triclinic NaLi7B4O10 [P1] | DFT-PBE | conduction-band effective mass 0.69 m₀
rhombohedral LuAlO3 [R3c] | DFT-r2SCAN | conduction-band effective mass 0.42 m₀
monoclinic YScGaAlN4 [P2/m] | DFT-PBE | conduction-band effective mass 0.14 m₀
rhombohedral B2O3 [R-3c] | DFT (LDA) | conduction-band effective mass 0.65 m₀
BiSbTe3 [R3m], sheet, 3 layers | r2SCAN+rVV10 | conduction-band effective mass 0.11 m₀
orthorhombic TiSnP2N6 [Imm2] | DFT-r2SCAN | conduction-band effective mass 0.83 m₀
Ga2Al3As2SbP2 [Cm] | DFT-PBE | conduction-band effective mass 0.11 m₀
monoclinic ScInGe2O7 [C2] | WC | conduction-band effective mass 0.35 m₀
Zn2Sn2As3P [C2] | DFT-r2SCAN | conduction-band effective mass 0.04 m₀
monoclinic GaIn3O6 [Cm] | DFT-PBE | conduction-band effective mass 0.17 m₀
cubic Al4AsP3 [P-43m] | PBEsol+D3(BJ) | conduction-band effective mass 0.29 m₀
HfSSe [C2/m], sheet, 3 layers | PBE+D3(BJ) (remark: doubtful) | conduction-band effective mass 0.32 m₀
tetragonal HfZrO4 [I4_1/a] | DFT-r2SCAN | conduction-band effective mass 0.86 m₀
SnSi3GeC5 [C2221] | GFN1-xTB (tight binding) | conduction-band effective mass 0.47 m₀
In3Se2S [Cm] | optB88-vdW | conduction-band effective mass 0.09 m₀
Mg2CdHgTe4 [Cm] | DFT-PBE | conduction-band effective mass 0.10 m₀
SnGeSe3S [P1] | PBE+D3(BJ) | conduction-band effective mass 0.23 m₀
Sn2BiSb3Te8 [Pm] | r2SCAN+rVV10 | conduction-band effective mass 0.13 m₀
ZrSn2PtSe8 [P2/m] | LAK (remark: doubtful) | conduction-band effective mass 0.50 m₀
triclinic Cd3Br4Cl2 [P-1] | DFT (LDA) | conduction-band effective mass 0.42 m₀
monoclinic Hg2Al3InSe8 [C2] | PW91 | conduction-band effective mass 0.15 m₀
rhombohedral Y4Hf3ZrO14 [R-3m] | DFT-PBE | conduction-band effective mass 0.68 m₀
tetragonal Zn2SiGeP4 [I-4] | DFT-PBE | conduction-band effective mass 0.45 m₀
monoclinic SnBiSbTe4 [P2_1/m] | rev-vdW-DF2 (remark: doubtful: the gap is so narrow that the bands may be inverted) | conduction-band effective mass 0.10 m₀
In2AlGaO6 [R3] | DFT (LDA) | conduction-band effective mass 0.23 m₀
orthorhombic Mg4S3Te [Amm2] | DFT (LDA) | conduction-band effective mass 0.22 m₀
cubic KF [Fm-3m] | rSCAN | conduction-band effective mass 0.55 m₀
cubic CsRbZrCl6 [F-43m] | DFT-r2SCAN (remark: doubtful) | conduction-band effective mass 2.22 m₀
monoclinic BaSnO2 [P2_1/c] | DFT-PBEsol | conduction-band effective mass 0.66 m₀
orthorhombic Sn2SiGeO8 [Immm] | DFT (LDA) | conduction-band effective mass 0.23 m₀
monoclinic In2Ga3AlSb6 [Cm] | DFT-r2SCAN (remark: doubtful: the gap is so narrow that the bands may be inverted) | conduction-band effective mass 0.03 m₀
Mo2WSe3Te3 [Cm] | r2SCAN+D3(BJ) (remark: doubtful) | conduction-band effective mass 0.58 m₀